Computed values

CdZn2CuLa3Si2 in No. 38 was studied in BEEF-vdW (remark: doubtful: it includes the strain energy of another functional's geometry), where its formation enthalpy equals -0.47 eV/atom. Within r2SCAN meta-GGA, La3O8 (lanthanum oxide) in No. 189 is found to have a D(E) averaged from about 0.4 eV below to about 0.4 eV above EF of 1.381 states/eV per atom, an elastic stiffness coefficient c11 of 71.41 GPa, an elastic stiffness coefficient c12 of 107.1 GPa, an elastic stiffness coefficient c13 of 7.96 GPa, an elastic stiffness coefficient c33 of 187.0 GPa and an elastic stiffness coefficient c44 of 2.17 GPa. Within SevenNet-0 (machine-learned potential), Ge4S5Te3 in No. 156 (remark: doubtful: it includes the strain energy of another functional's geometry) is found to have a formation enthalpy of -0.12 eV/atom. Within vdW-DF-cx, ZrNb2SeTe5 in No. 156 (-2.4% biaxial strain in the (0001) plane) is found to have a D(E) averaged from about 0.2 eV below to about 0.2 eV above EF of 0.681 states/eV per atom. Within DFT (PBEsol), AgCd2GaTe4 (silver cadmium gallium telluride) in No. 121 is found to have a lattice parameter a of 6.382 Å, a c lattice constant of 12.58 Å, a density ρ of 5.918 g cm⁻³ and a ⟨dNN⟩ of 2.696 Å. Within HSE06 hybrid DFT, LaAuS2 (lanthanum gold sulfide) in No. 58 is found to have a formation enthalpy of -1.55 eV/atom. Sc5Bi4S (scandium bismuth sulfide) in No. 139 (on the lattice of Sc5Sb4S) was studied in HSE06 hybrid DFT, where its calculated band gap equals 0.00 eV. Within r2SCAN-L, RuZr6TeSe in No. 174 is found to have a D(E) averaged from about 0.2 eV below to about 0.2 eV above EF of 0.777 states/eV per atom. Within optPBE-vdW, Ca5Au2 in C2/c (remark: doubtful: it includes the strain energy of another functional's geometry) is found to have a formation enthalpy of -0.60 eV/atom. Pb3P4 (lead phosphide) in No. 215 was studied in DFT-LDA (remark: doubtful: this method may have relaxed the cell to another structure than the given one), where its cell volume per atom equals 24.2 A^3/atom. Within HSE06 hybrid DFT, SrCa2Tl4O9 in R32 is found to have a calculated direct gap Eg,dir of 1.198 eV. Within WC, Mg3Pd2Zn in Cmmm (on the lattice of Mg3Au2Zn) is found to have a D(E) averaged from about 0.2 eV below to about 0.2 eV above EF of 0.318 states/eV per atom. Ni8CuAu3 intermetallic in No. 187 (at 6 GPa) was studied in DFT (PBEsol), where its volume change equals -2.860 %. Within vdW-DF-cx, Ti2ZrCo3 intermetallic in No. 123 (on the lattice of Hf2ZrCo3) (remark: doubtful) is found to have a magnetization M of 0.32 μB/atom. Within r2SCAN meta-GGA, Al4In2AsPSb4 in No. 8 (+2.25% shear strain between [001] and [010]) (remark: doubtful: the gap is so narrow that the bands may be crossed or inverted) is found to have a calculated band gap of 0.05 eV. Within DFT (PBEsol), LuAuO2 (lutetium gold oxide) in No. 166 is found to have an elastic stiffness coefficient c13 of 110.0 GPa, an elastic stiffness coefficient c33 of 324.1 GPa, an elastic stiffness coefficient c44 of 10.34 GPa and a νH of 0.390. Within HSE03, Y2W intermetallic in No. 139 is found to have a cell volume per atom of 26.5 A^3/atom. Sc7V2Te2 (scandium vanadium telluride) in No. 44 was studied in r2SCAN meta-GGA, where its D(E) averaged from about 0.4 eV below to about 0.4 eV above EF equals 0.756 states/eV per atom, its spin polarization near EF equals -25.05 % and its maximum local spin moment equals 2.404 μB. Within HSE06 hybrid DFT, PbCdSSe in No. 160 is found to have a cell volume per atom of 31.8 A^3/atom. BiSeBr in P3m1 was studied in rev-vdW-DF2, where its cell volume per atom equals 31.6 A^3/atom. Within MACE-MPA-0 (machine-learned potential), Fe2CrMn in Fm-3m is found to have a longitudinal sound speed in the polycrystalline material of 5.247 km/s, a polycrystalline transverse sound velocity of 3.140 km/s and a Debye temperature derived from elastic moduli of 460.9 K. Within PBEsol+DMFT, La4Co3Zn intermetallic in No. 25 (on the lattice of La4Pt3Zn) is found to have a calculated band gap of 0.00 eV. Ta2CoSi2 (tantalum cobalt silicide) in No. 127 was studied in optB88-vdW, where its D(E) averaged from about 0.2 eV below to about 0.2 eV above EF equals 0.821 states/eV per atom. AgCu2O4 in Imma (-0.5% biaxial strain in the (010) plane) was studied in r2SCAN meta-GGA, where its lattice strain Δd/d0 of the (010) planes equals 0.289 %.